First-principles data

| formula | symmetry | experimental value | functional | bulk modulus B [GPa] |
|---|---|---|---|---|
| magnesium zinc tin oxide (MgZnSnO₄) | Imma | - | rigid-ion Morse (force field) | 153 |
| InGa₅P₃SbAs₂ | Pm | - | GFN1-xTB (tight binding) | 65 |
| yttrium scandium gallium nitride (YSc₄GaN₆) | P2/m | - | DFT (PBEsol) | 199 |
| BaSrTiSnO6 | Pmmm | - | DFT-LDA | 182 |
| intermetallic Ta₂VW₃ | Cmmm | - | PET-MAD-S 1.6 (machine-learned potential) | 196 |
| osmium nickel boride (OsNi₃B₄) | Pm | - | PET-OMat-S (machine-learned potential) | 274 |
| sodium lithium tantalum oxide (NaLiTa₂O₆) | R3 | - | MACE-MPA-0 (machine-learned potential) | 71 |
| CuAu-ordered AgInSe2 | P-4m2 | AgInSe2 (chalcopyrite, I-42d): bulk modulus = 42 GPa | r2SCAN meta-GGA | 52 |
| tantalum hemicarbide (Ta₂C) | P3̄1m | - | DFT (PBEsol) | 285 |
| zinc-blende GaAs | F-43m | bulk modulus = 78.9 GPa (zincblende, low-temperature limit) | PET-OMAD-S (machine-learned potential) | 64 |
| Zr2PbSi | Pmn21 | - | MACE-MPA-0 (machine-learned potential) | 83 |
| Na4MgZnSi2O8 | P1 | - | MACE-MPA-0 (machine-learned potential) | 72 |
| Zn2Cd3S4Te | I-4m2 | - | PET-OMat-S (machine-learned potential) | 53 |
| In3Al2P4As | R3m | - | DFT-LDA | 75 |
| Pb6S3Se2Te | C2/m | - | PET-MAD-S 1.6 (machine-learned potential) | 37 |
| scandium indium gallium nitride (Sc₃InGa₂N₆) | C2/m | - | MACE-MPA-0+D3(BJ) (machine-learned potential) | 201 |
| IrCo2 | P-3m1 | - | MACE-MPA-0 (machine-learned potential) | 258 |
| Mg₂In₄SbAs | Cc | - | PET-OMat-S (machine-learned potential) | 28 |
| MgAgAs-type ScAuSn | - | - | r2SCAN meta-GGA | 101 |
| Zn₄SSeTe₂ | Cm | - | DFT (PBE) | 51 |
| cubic mercuric telluride | F4̄3m | bulk modulus = 47.59 GPa | DFT (PBE) | 34 |
| titanium palladium silicide (TiPdSi₂) | Pmn2₁ | - | PET-MAD-S 1.6 (machine-learned potential) | 139 |
| InGa2Al2Sb5 | R3m | - | PET-OMat-S+D3(BJ) (machine-learned potential) | 50 |
| Ag₂TaSbO₆ | R3̄ | - | MACE-MPA-0 (machine-learned potential) | 158 |